First-principles data

gaseous HtBu-amd, name: N,N'-di-tert-butylacetamidine | ωB97X-D3(BJ) | minimum bond length d_min(C–H): 1.094 Å | longest C–H bond distance: 1.103 Å | minimum C-C bond length: 1.523 Å | longest bond distance R(C–C): 1.538 Å | minimum bond length d_min(C–N): 1.274 Å | longest C–N bond distance: 1.470 Å
gaseous CH2=CMeCOOMe, name: methyl methacrylate | ωB97X-D3(BJ) | minimum bond length d_min(C–H): 1.092 Å | longest C–H bond distance: 1.101 Å | minimum bond length d_min(C–O): 1.210 Å | longest C–O bond distance: 1.431 Å | minimum C-C bond length: 1.338 Å | longest bond distance R(C–C): 1.505 Å